Calculated properties

formula, case, method, remark, oxygen-17 quadrupolar coupling C_Q [MHz]
InGaZnO₄ with an amorphous structure, "O atom (bonded to 2 In and 1 Ga; 2.79 Å from the defect) at an O vacancy (charge 0; the missing O was bonded to 2 Ga and 1 Zn; nearest metals Ga at 1.4 Å, Ga at 1.5 Å, Zn at 2.8 Å, In at 2.9 Å and In at 3.4 Å)", HSE06 on r2SCAN geometries, such values missed their lab check; a learned potential made the glass; includes a lasting rearrangement of the glass, 5.18